- Bi₃SbS₄Br₄ (P1), under biaxial strain of +1.2% in the (100) plane: DFT (LDA) V/N 26 Å3/atom
- zinc-blende ZnO, ε_[001] = -2.4%, uniaxial: DFT (r2SCAN) computed energy gap 1.1 eV [lab value: unstrained ZnO (zinc blende, F-43m): band gap 3.27 eV]
- SrHgIn2Ge (I4mm): DFT (LDA) DOS near E_F (about ±0.2 eV) 0.311 states/eV per atom
- Zn₂Mg₃O₅ (C2/m), under biaxial strain of -0.75% in the (010) plane: DFT (r2SCAN) lowest zone-center optical phonon frequency (negative if imaginary) 141.8 cm⁻¹
- Zn₂NiAg (P4/mmm), at the lattice parameters of RhNiZn₂: DFT (PBEsol) magnetic moment per atom 0.0 Bohr magnetons per atom
- Hf2GaN (P63/mmc): HISS (remark: without LO-TO splitting) ω_max(Γ) 555 cm⁻¹
- ZnMgSb₂O₇ (C2): DFT (PBEsol) modulus of rigidity (Hill average) 25.82 GPa, Young's modulus (Voigt–Reuss–Hill average) 69.53 GPa, max. Γ phonon freq. (computed cell) 879.6 cm⁻¹, enthalpy of mixing ΔH_mix from the C2/m end members Mg₂Sb₂O₇ and Zn₂Sb₂O₇ 1.925 meV per atom, ν_VRH 0.347, polycrystalline longitudinal sound velocity 4.774 km/s
- SiC (I2₁2₁2₁): rSCAN computed energy gap 0.0 eV [lab value: SiC (4H, P63mc): band gap 3.23 eV (300 K)]